Simulation summary

According to r2SCAN meta-GGA, a neutral Cl vacancy in PdFeCl4 (space group I-4) (24-atom cell, from the pure elements) (remark: doubtful) has a formation energy of 2.1 eV.
According to DFT (PBEsol), Ta₂WO₆ (space group P4₂/mnm) has a bulk elastic modulus of 275 GPa.
According to PET-OMAD-S (machine-learned potential), In_Pd in PdAu₃Ag₅Sn₃ (space group P3m1) (1 out of 4) has a ΔE_sub of 0.0 eV.
At the r2SCAN meta-GGA level, Ca₆Cu₂PdAu₃ (space group Cmmm) shows a crystal density of 6.498 g/cc, an average nearest-neighbour interatomic distance of 3.075 Å, a lattice parameter along the a axis of 5.053 Å, a b lattice parameter of 15.15 Å, a lattice parameter c of 7.111 Å and an average bond length from Pd to its 8 closest atoms of 3.069 Å.